| Crystal | Symmetry | Case | Method | Strain energy per atom [meV atom⁻¹] |
|---|---|---|---|---|
| GaB2P3 | P3m1 | -0.8% biaxial strain in the (0001) plane | GGA-PBEsol | 1.423 |